Compound, Case, Method, Remark, Energy change on adsorption of the intact molecule (negative if bound) [eV]
amorphous HfO2 film surface with an areal OH density of 6.7/nm², "H2O adsorbed on a full inhibitor layer of trimethoxy(phenyl)silane (bound by SiPh(OMe)3 + H* → SiC8H11O2* + CH4O; 2.5 per nm²), supercell area of 1.19 nm²", r2SCAN+rVV10, this method missed its lab check on layers' densities and losses; one patch of a glass that a learned potential made, -0.80
clean (110) surface of tungsten, "MoOF4 adsorbed on a full inhibitor layer of aniline (bound by aniline → C6H6N* + ½ H2; 2.7 per nm²), less one molecule per cell,, supercell area of 1.48 nm²", rev-vdW-DF2//r2SCAN+rVV10, not checked against measurements, -3.85
bare C54-TiSi2(001), "H2O adsorbed on a full inhibitor layer of acetic acid (bound by AcOH → C2H3O2* + H*; 3.2 per nm²), 1.57 nm² cell", optB88-vdW//r2SCAN+rVV10, r2SCAN+rVV10 missed its lab check on layers' densities and losses; includes a rearrangement of the surface; the slab has a lower form, -0.85
clean (111) surface of rhodium, "bis(ethylcyclopentadienyl)ruthenium adsorbed on a full inhibitor layer of (dimethylamino)trimethylsilane (bound by SiMe3(NMe2) → SiC5H14N* + ½ H2; 2.0 per nm²), supercell area of 0.99 nm²", r2SCAN+rVV10, not checked against measurements; crowded by its periodic images; r2SCAN+rVV10's magnetism here may be an artefact, -1.10
"AlN(0001), with NH2 on three in four of the top Al atoms and NH3 on the rest, carrying the product of N-H* + Ru(dmpd)2 → N-Ru(dmpd)* + Hdmpd", "H2 adsorbed, supercell area of 1.00 nm²", HSE06-D3(BJ)//r2SCAN+rVV10, not checked against measurements; the polar slab has an unscreened field; the precursor's own reaction is doubtful; the reference surface relaxed to a lower form, -0.08
clean (100)-oriented TiN surface, "Mo(CO)6 adsorbed on a full inhibitor layer of aniline (bound by aniline → C6H6N* + ½ H2; 4.5 per nm²), supercell area of 1.78 nm²", r2SCAN+rVV10, not checked against measurements, -0.32
clean (0001) surface of ruthenium, "HfCl4 adsorbed on a full inhibitor layer of octylphosphonic acid (bound by OctPO3H2 → PC8H18O3* + ½ H2; 5.7 per nm²), less one molecule per cell,, supercell area of 1.57 nm²", r2SCAN+rVV10, "not checked against measurements; the adsorbed precursor has a lower state, perhaps behind a barrier; the reference layer relaxed to a lower form", -0.52
H-passivated Si(100)-2×1 with each dimer atom bonded to one H, "H2 adsorbed on a full inhibitor layer of butylphosphonic acid (bound by BuPO3H2 + H* → PC4H10O3* + H2; 5.1 per nm²), supercell area of 1.18 nm²", rev-vdW-DF2//r2SCAN+rVV10, r2SCAN+rVV10 missed its lab check on layers' densities and losses, -0.06
hydroxylated rutile SnO2 (110) slab with 4.7 terminal OH/nm² and 4.7 bridging OH/nm², "MoCl5 adsorbed, supercell area of 1.29 nm²", HSE06-D3(BJ)//r2SCAN+rVV10, not checked against measurements; includes a surface proton's move; sensitive to the slab's thickness, -2.31
bare Mo(110), "(tert-butylimido)tris(dimethylamido)tantalum adsorbed on a full inhibitor layer of aniline (bound by aniline → C6H6N* + ½ H2; 2.6 per nm²), less one molecule per cell,, 1.54 nm² cell", optB88-vdW//r2SCAN+rVV10, not checked against measurements; its electronic state is in doubt, -1.24
"native oxide of tungsten, modeled as amorphous WO3 with 4.1 OH per nm²", "MoO2Cl2 adsorbed on a full inhibitor layer of trimethoxy(propyl)silane (bound by Si(nPr)(OMe)3 + H* → SiC5H13O2* + CH4O; 2.0 per nm²), less one molecule per cell,, supercell area of 1.46 nm²", r2SCAN+rVV10, not checked against measurements; one patch of a glass that a learned potential made, -0.90
amorphous SiO2 film surface with an areal OH density of 4.1/nm², "trimethylgallium adsorbed on a full inhibitor layer of (dimethylamino)trimethylsilane (bound by SiMe3(NMe2) + H* → SiC3H9* + C2H7N; 2.8 per nm²), supercell area of 1.45 nm²", rev-vdW-DF2//r2SCAN+rVV10, not checked against measurements; one patch of a glass that a learned potential made; the slab has a lower form, -0.40
amorphous Si3N4 with 4.3 NH2 and 4.3 NH per nm², "bis(cyclopentadienyl)dihydridomolybdenum adsorbed on a full inhibitor layer of acetic acid (bound by AcOH + NH2* → C2H3O2* + NH3; 4.3 per nm²), less one molecule per cell,, 1.16 nm² cell", HSE06-D3(BJ)//r2SCAN+rVV10, not checked against measurements; one patch of a glass that a learned potential made; the slab has a lower form, -0.91
bare Cu(111), "tricarbonyl(trimethylenemethane)ruthenium adsorbed on a full inhibitor layer of 1,3-diisopropylimidazol-2-ylidene (bound by IiPr → IiPr*; 1.3 per nm²), less one molecule per cell,, 1.48 nm² cell", optB88-vdW//r2SCAN+rVV10, not checked against measurements, -0.56
clean (110)-oriented NiAl surface, "tricarbonyl(trimethylenemethane)ruthenium adsorbed, supercell area of 0.92 nm²", r2SCAN+rVV10, not checked against measurements; the adsorbed molecule has a nearly broken bond, -1.71
clean (0001) surface of cobalt, "Co(CO)3(NO) adsorbed, supercell area of 0.84 nm²", optB88-vdW//r2SCAN+rVV10, not checked against measurements, -2.52
"model ruthenium native oxide, disordered RuO2 on Ru(0001), OH density 3.8 per nm²", "MoCl5 adsorbed on a full inhibitor layer of aniline (bound by aniline + OH* → C6H6N* + H2O; 3.8 per nm²), less one molecule per cell,, supercell area of 1.57 nm²", rev-vdW-DF2//r2SCAN+rVV10, not checked against measurements; its electronic state is in doubt; one patch of a glass that a learned potential made, -1.11
H-passivated Ge(100)-2×1 with each dimer atom bonded to one H, "HfCl4 adsorbed, supercell area of 1.28 nm²", r2SCAN+rVV10, not checked against measurements, -0.56
amorphous MoO3 with 4.1 × 10¹⁴ OH/cm² (model of Mo native oxide), "bis(ethylcyclopentadienyl)ruthenium adsorbed on a full inhibitor layer of 3-hexyne (bound by hexyne + H* → C6H11*; 2.7 per nm²), less one molecule per cell,, supercell area of 1.46 nm²", r2SCAN+rVV10, not checked against measurements; one patch of a glass that a learned potential made, -0.80